First-principles data

formula & space group & system & functional & remark & formation enthalpy [eV] \\
\hline
VB3 & R-3m & neutral B interstitial, 32-atom cell, V-rich & DFT (LDA) & doubtful: it includes the strain energy of another functional's geometry & 2.59 \\